Simulation summary

* VReS₄, nanosheet, -1% biaxial strain in its plane: HSE06 calculated band-gap energy 1.86 eV
* Mo₂SeTe₃ (P-6m2, #187): LDA calculated band-gap energy 0.33 eV
* zinc-blende CdTe (F-43m): HSE06 calculated band-gap energy 1.17 eV; vs experiment: band gap 1.5 eV (bulk)
* V₂CO (P4/mmm, #123): RPBE (remark: not the ground state; doubtful) calculated band-gap energy 0.00 eV
* beta-Si₃N₄, started as P63: HSE06@PBE calculated band-gap energy 5.75 eV; vs experiment: Si3N4 (amorphous): band gap 5.0 eV (stoichiometric)
* AlB₂P₃ (P3m1, #156): HSE06@PBE calculated band-gap energy 0.92 eV
* Zr₃Se₂S₄ (P-1, #2), +0.5% biaxial strain in the (001) plane: r2SCAN+D3(BJ) calculated band-gap energy 0.96 eV
* Hf2ZrSSe5 (P3m1): vdW-DF-C09 calculated band-gap energy 0.36 eV